First-principles data

[GFN1-xTB (tight binding)] Si3Ge2Sn [P3m1, No. 156], ε_biax = +3.6% in the (0001) plane: elastic strain energy = 23.67 meV atom⁻¹, mean in-plane stress (negative in compression) = 3.967 GPa